Simulation summary

Crystal; Symmetry; Theory; Remark; Total magnetic moment per atom [μ_B/atom]
BaCaBe4N4; P4/mcc; r²SCAN+rVV10; -; 0.00
Na2NpF6; P321; r²SCAN+rVV10; the magnetic order is undecided; 0.33
LaBiAs; P4/nmm; r2SCAN; -; 0.00
KFe2F5; I4/mmm; r²SCAN+U; -; 0.00
CaIrSi3; I4mm; r2SCAN; -; 0.00
PbHgF6; R-3; PBEsol; -; 0.00
LiNbF6 (lithium hexafluoroniobate); C222_1; r2SCAN; -; 0.00
ScTiB4; P6/mmm; r2SCAN; -; 0.00
MgGa2Te4; I-4; r²SCAN+rVV10; -; 0.00
Pb2(BF4)F3; Fdd2; PBE; -; 0.00
CsCo(SeO4)2; P-3; r²SCAN+U; the magnetic order is undecided; 0.33
SrAuSi; P-6m2; PBE; -; 0.00